First-principles data

When the reaction Si-O + H2S → Si-SH + H-O of one molecule with one Si-O bond in hybrid organosilica glass (SiCOH) with CH2 substituted for one in four bridging oxygens (simulation cell Si32C16O48H32) (pre-reaction complex at a representative 1.63 Å Si–O bond, attacked Si coordinated by 4 O, leaving O by 2 Si at 144° to that bond) is calculated with r2SCAN+rVV10 (remark: the glass is a bond-switching model), the r(Si_attacked–O_leaving) is 1.63 Å, the separation between the Si under attack and the incoming molecule's S is 5.07 Å, the distance between the S of the molecule and the transferred H is 1.34 Å and the O(leaving)–H(transferred) distance is 3.30 Å.